Calculated properties

| compound | space group | system | theory | remark | surface energy per unit area [J/m2] |
|---|---|---|---|---|---|
| ZrTi₂S | Cmcm | (131) facet | r2SCAN meta-GGA | - | 1.92 |
| Ba₃SrSb₂O₉ | P1̄ | (100) facet | r2SCAN meta-GGA | - | 1.00 |
| Zr2RuOs | Fm-3m | (110) surface | r2SCAN meta-GGA | - | 2.39 |
| Bi4Te5S | C2/m | (100) surface | r²SCAN+rVV10 | - | 0.15 |
| Y2CS | R-3m | (10-14) surface | r2SCAN meta-GGA | - | 0.90 |
| CaBiO₂Cl | P2₁/m | (101̄) facet | r2SCAN meta-GGA | - | 0.41 |
| YNiGe₂ | Cmcm | (131) facet, ISPIN = 1 | r2SCAN meta-GGA | - | 1.07 |
| TaZnAl | Amm2 | (010) facet | r2SCAN meta-GGA | - | 2.10 |
| MgZn₃S₄ | P4̄3m | (110) facet | r²SCAN+rVV10 | - | 0.70 |
| hafnium monoboride (HfB) | Cmcm | (010) facet | r²SCAN+rVV10 | - | 2.18 |
| AgHgBr₃ | Cmc2₁ | (061) facet | r²SCAN+D4 | perhaps lowered by a distortion | 0.18 |
| Mg₂Pt₃Sn₂ | R3m | (011̄8) facet | r2SCAN meta-GGA | - | 0.93 |
| Si₂BAs | I4̄2d | (110) facet | r2SCAN meta-GGA | - | 1.66 |
| Zr₆NiGa₂ | P6̄2m | (101̄0) facet | r2SCAN meta-GGA | - | 1.88 |
| Ga2GeI8 | C2/m | (111) surface | r²SCAN+rVV10 | - | 0.16 |
| K₃SeI | Pnma | (001) facet | r²SCAN+rVV10 | - | 0.27 |
| Ce₂SeS | P4/mmm | (110) facet | r²SCAN+rVV10 | - | 0.77 |
| La₁₆Si₁₁Sb | P4̄ | (301) facet | r2SCAN meta-GGA | - | 0.99 |
| TaBe3 | R-3m | (10-11) surface | DFT-LDA | - | 3.17 |
| Sc₆Te₂Se | Pnma | (001) facet | r²SCAN+rVV10 | - | 1.19 |
| barium (Ba) | Im3̄m | (100) facet | r²SCAN+rVV10 | - | 0.40 |
| TiPt2Cu | I4/mmm | (001) surface | r2SCAN meta-GGA | - | 2.39 |
| K₈LiAg₇Bi₈Cl₄₀ | C2 | (210) facet | r2SCAN meta-GGA | - | 0.15 |
| Ra3In4O9 | R-3m | (01-12) surface | r2SCAN meta-GGA | - | 0.80 |
| BaCa₃Ti₈F₄₀ | Cm | (011) facet | r2SCAN meta-GGA | - | 0.22 |
| Sc₂GeSe₄ | Fd3̄m | (311) facet | r2SCAN meta-GGA | - | 0.48 |
| Heusler CuAuZn2 | Fm-3m | (211) surface | r2SCAN meta-GGA | - | 1.11 |
| Hf₂Ta₂Rh | I4/mmm | (103) facet | r2SCAN meta-GGA | - | 2.23 |
| La2CuGe6 | Amm2 | (113) surface | r2SCAN meta-GGA | - | 0.77 |
| GeVO(PO₄) | Pna2₁ | (100) facet | r2SCAN meta-GGA | - | 0.36 |
| FeCo₃Ge | Cmcm | (001) facet | r2SCAN meta-GGA | - | 2.02 |
| PtICl | P1̄ | (11̄0) facet | r²SCAN+rVV10 | - | 0.15 |